First-principles data

NiTeO$_{4}$ (P2$_{1}$/c); PBE0; calculated energy band gap 3.56 eV
NbLi$_{4}$O$_{5}$ (P$\bar{1}$); DFT (r2SCAN); calculated energy band gap 0.74 eV
ZrSe$_{2}$S (P2$_{1}$/m); G0W0 with spin-orbit coupling; calculated energy band gap 1.49 eV
Co$_{12}$Mn$_{2}$P$_{7}$ (P$\bar{6}$); DFT (r2SCAN); calculated energy band gap 0.00 eV